{"compound": "LaBiO2", "space_group": "P21/m", "method": "r2SCAN+rVV10", "volume [Å³/atom]": 21.8}